Simulation summary

tetragonal AlGe₂O₆Ta [No. 123] by DFT (PBEsol) => heat of formation -2.01 eV atom⁻¹
GeSSeSn, sheet, +2% uniaxial strain along a shortest lattice vector, other dimensions held by WC => conduction band minimum below the vacuum level 3.78 eV